Calculated properties

bare (001) surface of C54-TiSi$_{2}$, surface Ti atom (bonded to 8 Si, and to Xe of the adsorbate; 0.1 Å below the adsorbate-free surface's top heavy atom) beside reacted XeF2 (split into Xe (on Ti) and 2 × F (on Ti)), adsorption density 0.64 nm⁻²; r2SCAN ΔSCF on r2SCAN+rVV10 geometries (remark: its lab check passed, but had no case like this; the thin slab distorts; the surface is metastable, as it has a lower form; its calibration, in a metal, may not carry over; other products may be lower); Ti 2p3/2 core-level binding energy (CLBE, Fermi-level reference, aligned to one measured peak): 453.70 eV